Task: estimate the HSE06 result for a neutral Sn vacancy in LiSnAs (space group R-3m) (24-atom cell, from the pure elements) (remark: doubtful: it includes the strain energy of another functional's geometry).
Answer: formation enthalpy 1.3 eV

Task: estimate the SCAN result for v_B^0 (site 3 of 5) in AlB5P4As2 (space group P3m1) (36-atom supercell, elemental reference states) (remark: doubtful: it includes the strain energy of another functional's geometry).
Answer: formation enthalpy 3.5 eV

Task: estimate the SevenNet-l3i5 (machine-learned potential) result for v_Nb^0 (next to 1 Pd and 7 Ta) in PdNb6Ta5 (space group Immm) (24-atom supercell, elemental reference states).
Answer: formation enthalpy 2.3 eV

Q: What does PBEsol give for a neutral Ir-on-Ga antisite (11-fold site) in ZrIrGa5 (space group P4/mmm) (28-atom cell, from the pure elements)?
A: The formation enthalpy is 0.1 eV.

Q: What does HSE06 give for Sr_Ca^0 in NbCaSr2O6 (space group P2_1/c) (40-atom supercell, elemental reference states) (remark: doubtful: it includes the strain energy of another functional's geometry)?
A: The formation enthalpy is 0.7 eV.

Task: estimate the SevenNet-l3i5 (machine-learned potential) result for Pt_Si^0 (4-fold site) in Pt4Sr2Si3 (space group C2) (36-atom supercell, elemental reference states).
Answer: formation enthalpy 1.4 eV

Q: What does PBEsol give for v_Te^0 (site 7 of 8) in ordered Mg0.125Cd0.75Hg0.125Te (space group P1) (32-atom supercell, elemental reference states)?
A: The formation enthalpy is 2.6 eV.

Q: What does PET-OMAD-S (machine-learned potential) give for v_Ti^0 in Al4Pt2TaTi (space group Pmm2) (32-atom supercell, elemental reference states)?
A: The formation enthalpy is 1.4 eV.